Computed values

formula, space group, system, theory, remark, result
LiMg7, "P-6m2, no. 187", -, r2SCAN, -, magnetic moment 0.0 μ_B/atom
La2O4Zn, "Cmce, no. 64", "neutral O-site vacancy (VO), O-rich", r2SCAN, -, ΔE_f 5.0 eV
Al8Sn, I4/mmm, -, r2SCAN, -, magnetic moment 0.0 μ_B/atom
Al2Ni6Tb3, "Im-3m, no. 229", "(310)-oriented surface, ISPIN = 1", r2SCAN, -, specific surface energy 1.7 J/m²
AgAsS, "Pnma, no. 62", -, r²SCAN+rVV10, -, crystal density 5.18 g/cm³; E_compound − E_competing phases 30 meV per atom; cohesive energy 3.20 eV per atom
AlIn2P3, "I-4m2, no. 119", Cu substituting for Al (CuAl), "the study of a defect (r²SCAN, against HSE06's band edges, with one trapped carrier's self-interaction removed)", -, E_f(defect) at E_F = (E_V + E_C)/2 for the most favorable chemical potentials 1.07 eV; defect formation energy at mid-gap on the lowest-energy site under the most favorable growth conditions 1.07 eV
monoclinic MgO4W, -, neutral W-site vacancy (VW), r2SCAN, -, change in total supercell magnetisation on introducing a vacancy 0.00 μB
CPbZr3, "Cmcm, no. 63", (021)-oriented surface, r²SCAN+rVV10, -, specific surface energy 1.9 J/m²
F2O2Sr2, "C2/m, no. 12", (001)-oriented surface, r2SCAN, -, ionisation energy 4.9 eV
BaGa3Ru, "Cmcm, no. 63", -, r2SCAN, -, crystal density 6.88 g/cm³; E_compound − E_competing phases 212 meV per atom; cohesive energy 3.68 eV per atom; total DOS at the Fermi energy 0.78 per eV per atom
AgPd5Sn3, "P6_3/mcm, no. 193", (0001)-oriented surface, RPBE, -, specific surface energy 0.7 J/m²
Ca3O6Ta, "R-3, no. 148", -, HSE06, the magnetic order is undecided, largest local moment 0.18 μB; volume magnetization μ_0M 0.08 T